CrTl in Fd-3m
functional: r²SCAN+rVV10
mean density of states in a window of roughly ±0.2 eV centred on E_F: 0.457 states/eV per atom
average band velocity magnitude at E_F: 7.706 10⁵ m/s
maximum atom-resolved spin moment: 4.223 μB

alpha-WCl6, applied [1-100]–[11-20] shear of +6.75%
functional: N12-SX
theoretical minimum vertical band gap: 2.924 eV

Ga8 S3 Se4 Te1 in No. 156, biaxially strained by -1.6% in the (0001) plane
functional: rev-vdW-DF2
remark: doubtful: the gap is so narrow that the bands may be crossed or inverted
theoretical band gap: 0.1 eV

Nb1 Pd1 Si1 in No. 62, uniaxial [100] strain of -1%
functional: HISS
mean density of states in a window of roughly ±0.4 eV centred on E_F: 0.398 states/eV per atom
strain energy E_s: 0.953 meV atom⁻¹
stress along the uniaxial loading direction (positive for tension): -2.087 GPa

Ba1 F6 Sn1 in No. 225, biaxially strained by +0.8% in the (111) plane
functional: DFT-PBEsol
volume: 24 A^3/atom

Co1 Cs2 H4 in No. 139
functional: DFT-PBEsol
net magnetic moment μ: 0.1 μ_B/atom

Hf2Sn2S5Se3 in P3m1
functional: PET-OMat-S+D3(BJ) (machine-learned potential)
G_VRH: 23.36 GPa
aggregate Young's modulus Y (VRH): 58.71 GPa
elastic modulus C11: 127.4 GPa
elastic modulus C12: 36.04 GPa
elastic modulus C13: 14.68 GPa
elastic modulus C33: 40.03 GPa

C3 Si1 Ta3 Ti1 in No. 160
functional: DFT-PBEsol
mean density of states in a window of roughly ±0.2 eV centred on E_F: 0.441 states/eV per atom

Pd3Co2In2 in C2/m, +1.5% biaxial strain in the (100) plane
functional: DFT-PBEsol
distance from Pd to its farthest first-shell neighbor: 2.956 Å
strain perpendicular to the (100) plane: -2.116 %

Cu1 O7 S2 Ta1 in No. 63
functional: HSE06+D3(BJ)
strong-absorption onset (α = 10 μm⁻¹): 5.356 eV
R(589 nm): 11.67 %
real part of the complex refractive index at 589 nm: 2.038
extinction coefficient k at 589 nm: 0.000
real part of the complex refractive index at 193 nm: 2.732
extinction coefficient k at 193 nm: 0.454

As1 Sc4 Te4 in No. 87
functional: DFT-r2SCAN
theoretical density: 5.222 g/cm³
⟨d_NN⟩: 2.763 Å
unit-cell parameter a: 9.066 Å
c-axis lattice parameter: 5.921 Å
⟨d_NN⟩ (Te site, 5-fold coordination): 2.966 Å

Ca2 Ge1 Sn1 Zn2 in No. 187
functional: LDA+U
volume: 21 A^3/atom

InSb3S3Te3 in Pm
functional: HSE06+D3(BJ)
theoretical band gap: 0.5 eV

Cr1 Ni6 Sn1 in No. 123, uniaxial [001] strain of -1%
functional: PBEsol+DMFT
largest local d moment surviving at long times in the paramagnet: 2.188 μB
largest instantaneous d-shell magnetic moment: 2.859 μB

S4 V2 Zr1 in No. 8
functional: DFT-r2SCAN
theoretical density: 4.122 g/cm³
⟨d_NN⟩: 2.481 Å
unit-cell parameter a: 13.02 Å
lattice constant b: 3.608 Å
c-axis lattice parameter: 6.177 Å
lattice angle β of the conventional cell: 116.9 degrees

Sr2Fe3O5 in Cmmm, spins alternating (001) planes
functional: SOGGA11
remark: doubtful: it includes the strain energy of another functional's geometry
E − E_FM (reference started ferromagnetic): 106.2 meV per Fe atom

Ag2 Ca2 Ga1 Sn3 in No. 8, under 0.5 GPa
functional: DFT-PBEsol
mean density of states in a window of roughly ±0.2 eV centred on E_F: 0.379 states/eV per atom
G_VRH: 21.03 GPa
aggregate Young's modulus Y (VRH): 56.49 GPa
ν_VRH: 0.343
longitudinal sound velocity v_l (polycrystalline): 3.665 km/s
polycrystalline transverse sound velocity: 1.792 km/s

Y2Ru3Li in R-3m
functional: DFT-PBEsol
heat of formation: -0.2 eV/atom

Ca1 O8 Sr1 Y2 in No. 8
functional: DFT (LDA)
remark: doubtful: it includes the strain energy of another functional's geometry
heat of formation: -2.9 eV/atom

L12 FePd3 in No. 221, under 2.5 GPa
functional: DFT-HSE06
theoretical band gap: 0.0 eV
lab value: FePd3 (Pm-3m) at ambient pressure: band gap 0 eV (a metal, no gap)

C1 Rh1 Y1 in No. 131
functional: DFT-PBEsol
mean density of states in a window of roughly ±0.2 eV centred on E_F: 0.470 states/eV per atom
G_VRH: 63.47 GPa
aggregate Young's modulus Y (VRH): 166.9 GPa
elastic modulus C11: 417.5 GPa
elastic modulus C12: 87.65 GPa
elastic modulus C13: 73.78 GPa

ordered Mo0.25W0.75Rh2 in No. 2
functional: DFT-r2SCAN
volume: 14 A^3/atom

Ge4 Hf1 Mn3 Nb1 in No. 42
functional: DFT-PBEsol
volume: 14 A^3/atom

C4SO7 in R3
functional: DFT-PBEsol
volume: 12 A^3/atom